DFT results

Crystal, Symmetry, Theory, Result
CaZn₂N₂, "P-3m1, no. 164", Slack's formula on r²SCAN's elastic constants, Slack-model lattice thermal conductivity κL at 300 K 34.5 W m⁻¹ K⁻¹
MgAl₂GeN₄, "I-42m, no. 121", the RPA on formation and cohesion (on r²SCAN's orbitals), random-phase-approximation (RPA) formation energy -1.13 eV per atom; RPA atomization energy per atom 4.97 eV per atom
Ni2TiIn, Fm-3m, r2SCAN meta-GGA, magnetization M 0.00 μB/atom
TiMn₆Al₅, "Immm, no. 71", r2SCAN meta-GGA, heat of formation -0.31 eV per atom